With HSE06, we obtain for Mg₄As₃ in #220 a near-Fermi-level density of states (DOS, window half-width ≈ 0.4 eV) of 0.457 states/eV per atom.
With rev-vdW-DF2, we obtain for Lu₂SnCl₂ in #164 a near-Fermi-level density of states (DOS, window half-width ≈ 0.2 eV) of 0.250 states/eV per atom.
With mBEEF, we obtain for neutral O in an interstitial position in Ti₅Ta₂Pd in #42 (pure-element reservoirs, 32-atom supercell) (remark: doubtful: it includes the strain energy of another functional's geometry) a defect formation energy of -5.27 eV.
Calculations on Ge replacing Ga in GaS in #166 (substitution level 1/14) with r²SCAN+D3(BJ) yield a unit cell dimension a of 3.607 Å, a c of 23.23 Å, an average of the 4 shortest interatomic distances from the doping site of 2.467 Å and a per-atom volume change ΔV/V_0 of 1.069 %.
Calculations on VCo₅ in #65 with PBEsol+SOC (remark: doubtful) yield a magnetic moment of 0.73 Bohr magnetons per atom.
Calculations on La substituting for Ca in CaAl4 in I4/mmm (1 in 9) with PBEsol yield a near-Fermi-level density of states (DOS, window half-width ≈ 0.4 eV) of 0.383 states/eV per atom.
With PBEsol, we obtain for the (010) surface of InAlBSb3 in Imm2 (4.2 Å film) an ionization energy of 4.41 eV.
With PBEsol, we obtain for Li₂TeS₃(010) surface in #14 (11.3 Å thick film) a work function of 5.54 eV.
Calculations on the (100) surface of ZnAlNO in Pca21 (13.7 Å film) with HSE06 yield a computed smallest direct gap of 3.074 eV.
With PBEsol, we obtain for a 2D sheet of Zr₆S₃Se₈Cl (two widely spaced dopants) (remark: doubtful) a pair interaction energy (negative = attractive) of 0.289 eV.
With SevenNet-0 (machine-learned potential), we obtain for Y substituting for Ca in Ca2AgCu3Sn4 in C222 (1 in 6) an energy of substitution of -0.25 eV.
Calculations on the (010) surface of Ru3Co2Ni2 in Cm (5.1 Å film) with PBEsol yield a work function of 4.60 eV.
With PBEsol+DMFT, we obtain for SrCo2GeN in Cmcm a maximum PM-phase persistent d-shell moment of 0.238 Bohr magnetons, a max. instantaneous d moment of 1.501 Bohr magnetons and a quasiparticle mass enhancement of 1.467.
With r²SCAN+SOC, we obtain for TaAu₅(101̄0) surface in #189 (8.5 Å thick film) (remark: doubtful: it includes the strain energy of another functional's geometry) a specific surface energy of 1.39 J m⁻².
Calculations on a neutral N interstitial in In2GaAl3N6 in Pm (24-atom cell) with r2SCAN yield a maximum host-atom displacement of 0.554 Å.
With r2SCAN, we obtain for a neutral Co antisite on the Nb site in double perovskite Sr₂CoNbO₆ in #225 (40 atoms/cell) an average nearest-neighbor outward relaxation at the defect site of 0.001 Å and a maximum host-atom displacement of 0.115 Å.
Calculations on In substituting for Mg in antiperovskite MgCo3C in Pm-3m (12.5% In) with r2SCAN yield a near-Fermi-level density of states (DOS, window half-width ≈ 0.4 eV) of 0.838 states/eV per atom, a spin polarization near E_F of -26.53 %, a net magnetic moment of the simulation cell (spin only) of 22.34 Bohr magnetons and a largest local spin magnetic moment μ_spin of 1.057 Bohr magnetons.
Calculations on YMoN₃(100) surface in #40 (11.2 Å thick film) with mBEEF yield a computed smallest direct gap of 1.920 eV.
With LDA, we obtain for HfScNi₂Al₁₀ in #139 a near-Fermi-level density of states (DOS, window half-width ≈ 0.4 eV) of 0.358 states/eV per atom.
With PBEsol, we obtain for a neutral Sr vacancy (3-fold site) in Sr2Zn2Sb2O in P63/mmc (42-atom cell) (remark: doubtful: the moment doesn't fit the electron count, so bands are partly filled on this k-mesh) a net magnetic moment of the simulation cell (spin only) of 0.824 Bohr magnetons and a largest local spin magnetic moment μ_spin of 0.039 Bohr magnetons.
Calculations on Al₄Te₄BrClI₂ in #1 with EV93 yield a hole effective mass (harmonic mean over directions) of 0.781 mₑ.
With rev-vdW-DF2, we obtain for La₂Rh₂In in #127 a near-Fermi-level density of states (DOS, window half-width ≈ 0.4 eV) of 0.655 states/eV per atom.
With PBEsol, we obtain for neutral interstitial Zn in CaPt₂ZnSi in #129 (30 atoms/cell) a near-Fermi-level density of states (DOS, window half-width ≈ 0.4 eV) of 0.427 states/eV per atom.
Calculations on As replacing Si (site 2 of 3) in GeSi₆ in #141 (As doping level: 8.33%) with GFN1-xTB (tight binding) yield a computed highest occupied to lowest unoccupied eigenvalue gap of 0.000 eV.
Calculations on YScAg4 in Cmmm with SG4 yield a near-Fermi-level density of states (DOS, window half-width ≈ 0.4 eV) of 0.428 states/eV per atom.
With PBEsol, we obtain for SrNbIr(100) surface in #129 (9.1 Å thick film) a near-Fermi-level density of states (DOS, window half-width ≈ 0.2 eV) of 1.178 states/eV per atom.
With r2SCAN, we obtain for SrMg2SnSi in I4mm a near-Fermi-level density of states (DOS, window half-width ≈ 0.4 eV) of 0.300 states/eV per atom.
Calculations on CaBiO₂I(100) surface in #107 (4.0 Å thick film) with HSE06 yield a computed smallest direct gap of 3.424 eV.
With LDA, we obtain for the (110) surface of half-Heusler HfRhAs in F-43m (12.7 Å film) a work function of 4.25 eV.
With HSE06, we obtain for CaLa₄Ag₅(110) surface in #123 (10.5 Å thick film) a work function of 2.86 eV.
Calculations on Cd₂STe in #122 with Stillinger-Weber (force field) yield a bulk modulus K of 49 GPa.
Calculations on CoIn₈ in #157 with AM05 yield a near-Fermi-level density of states (DOS, window half-width ≈ 0.4 eV) of 0.518 states/eV per atom.